Calculated properties

tetragonal Sn2CGe (space group P-4m2), 2 GPa by r²SCAN → minimum optical phonon frequency ω_min at the Γ point (imaginary modes negative) 75.50 cm-1
MgAg2Sc (space group Fm-3m) by vdW-DF-C09 → minimum optical phonon frequency ω_min at the Γ point (imaginary modes negative) 95.93 cm-1
orthorhombic CoAuIn2 (space group Cmmm) by PET-OMat-S (machine-learned potential) → minimum optical phonon frequency ω_min at the Γ point (imaginary modes negative) -37.66 cm-1
orthorhombic InS (space group Pnnm) by PET-MAD-S 1.6 (machine-learned potential) → minimum optical phonon frequency ω_min at the Γ point (imaginary modes negative) 40.66 cm-1